We ran HSEsol on CdMg2K3F9 in P-3m1, no. 164 (remark: doubtful: it includes the strain energy of another functional's geometry) and found that its energy of mixing from KMgF3 and KCdF3 in the Pm-3m structure is 2.015 meV/atom.